{"compound": "ZnAlPS", "space_group": "R3m", "method": "r2SCAN+D3(BJ)-ATM", "mean electron mass [m_e]": 0.37}
{"compound": "SrZnOTe", "space_group": "P6₃mc, #186", "method": "PBEsol", "mean electron mass [m_e]": 0.19}
{"compound": "YBiO₂Se", "space_group": "Cmcm, #63", "method": "HSE03+SOC", "mean electron mass [m_e]": 0.65}
{"compound": "Sr2SnI6", "space_group": "C2/m", "system": "sheet, 2 layers", "method": "HLE17", "mean electron mass [m_e]": 0.70}
{"compound": "Sr₆S₅Se", "space_group": "C2/m, #12", "method": "PBEsol", "remark": "doubtful", "mean electron mass [m_e]": 0.40}
{"compound": "AgAsO3", "space_group": "C2/m", "method": "r2SCAN", "mean electron mass [m_e]": 0.27}
{"compound": "Pb4SnS4Se", "space_group": "Cm", "method": "r2SCAN", "remark": "doubtful", "mean electron mass [m_e]": 0.16}
{"compound": "Al3Ga5C6", "space_group": "Pm", "method": "PBEsol+D3(BJ)", "mean electron mass [m_e]": 0.24}
{"compound": "BaSrCrNbO₆", "space_group": "F-43m, #216", "method": "r2SCAN-L", "remark": "not the ground state", "mean electron mass [m_e]": 0.62}
{"compound": "Mo₃S₂Se₃Te", "space_group": "Cm, #8", "system": "2D sheet, 2-layer-thick film", "method": "rVV10", "mean electron mass [m_e]": 0.60}
{"compound": "GeBi₂Se₄", "space_group": "R-3m, #166", "method": "rVV10", "mean electron mass [m_e]": 0.14}
{"compound": "Sr₄SnSiO₈", "space_group": "F222, #22", "method": "PBEsol", "mean electron mass [m_e]": 0.43}
{"compound": "In₃WO₃F₃", "space_group": "R3, #146", "method": "r2SCAN", "mean electron mass [m_e]": 0.57}
{"compound": "CsRb₃Ag₂PAs", "space_group": "Pm, #6", "method": "PBEsol", "mean electron mass [m_e]": 0.36}
{"compound": "Ga₂TeSe", "space_group": "C2/m, #12", "system": "2D sheet, 2-layer-thick film", "method": "HSE12", "mean electron mass [m_e]": 0.24}
{"compound": "AlGaS₂F₂", "space_group": "Pm, #6", "method": "rVV10", "mean electron mass [m_e]": 0.30}